1. W(110) with a terrace Cl coverage of 3.5 nm⁻², etch step *WOCl3 + *Cl → WOCl4(g) (the W is an adatom, and takes Cl from the terrace), 1.13 nm² slab cell: r2SCAN+rVV10 (remark: the saddle covers only part of the step; the saddle may be that of another motion) r(W-Cl) at the TS, bond formed 3.85 Å, W-Cl interatomic distance at the saddle point, shorter of two bonds the reaction breaks 3.74 Å, W-Cl distance at the transition state, a bond that the reaction breaks, longer of two 4.12 Å, lower bound on the magnitude of the transition-state imaginary frequency 96 1/cm